Simulation summary

HVO2 (Cmcm)
functional: PBEsol
density of states N(E) averaged over approximately EF ± 0.2 eV: 0.583 states/eV per atom
spin polarization near EF: 98.90 %
max. atomic spin moment ms: 1.838 μB